Computed values

ScPt₃(100)/CuSe₂(101) | r2SCAN+rVV10 | separation work 2.50 J m⁻² | shortest distance across the interface 2.40 Å | contact potential -0.59 eV
HfSi2 on 4H-SiC(0001) | r2SCAN | specific interface energy γi 1.75 J m⁻²
ScPt(110)/CoPt(100) | r2SCAN+rVV10 | separation work 3.91 J m⁻² | shortest distance across the interface 2.59 Å | contact potential -1.03 eV
interface between Mo(110) and LiYF₄(112) | r2SCAN+rVV10 (remark: this method failed a lab check: a work of adhesion's change between two substrates) | ideal work of separation (W_sep) 0.63 J m⁻² | W_adh (upper limit 2 × metal surface energy) 0.63 J m⁻² | contact angle 144 deg